DFT results

Within r2SCAN meta-GGA, NiRuSi4 in P4/mmm, no. 123 (remark: doubtful: the cell and its end members may not have kept one structure) is found to have a ΔH_mix relative to NiSi2 (Fm-3m) and RuSi2 (Fm-3m) of -62.95 meV per atom.